Simulation summary

InAgLa₂S₅ (No. 36)
functional: r2SCAN shifted to the HSE06 gap
calculated absorption onset relative to the band gap: 0.29 eV
direct absorption edge (α = 10 μm⁻¹): 3.37 eV
α at 589 nm (direct transitions only): 0.00 per μm
ideal solar conversion efficiency of a 0.5 micron thick PV cell without phonon-assisted absorption: 12.3 %

Pb₂Tl₂Te₃ (No. 12)
functional: r2SCAN shifted to the HSE06 gap+SOC
calculated absorption onset relative to the band gap: 0.39 eV
direct absorption edge (α = 10 μm⁻¹): 1.21 eV
α at 589 nm (direct transitions only): 62 per μm
ideal solar conversion efficiency of a 0.5 micron thick PV cell without phonon-assisted absorption: 9.4 %

VAl₃Mg₂S₈ (No. 166)
functional: r2SCAN shifted to the HSE06 gap
calculated absorption onset relative to the band gap: 0.08 eV
direct absorption edge (α = 10 μm⁻¹): 4.54 eV
α at 589 nm (direct transitions only): 0.00 per μm
ideal solar conversion efficiency of a 0.5 micron thick PV cell without phonon-assisted absorption: 9.2 %

K2Ga2As2O (C2/m)
functional: r2SCAN shifted to the HSE06 gap
calculated absorption onset relative to the band gap: 0.42 eV
direct absorption edge (α = 10 μm⁻¹): 2.85 eV
α at 589 nm (direct transitions only): 0.87 per μm
ideal solar conversion efficiency of a 0.5 micron thick PV cell without phonon-assisted absorption: 18.9 %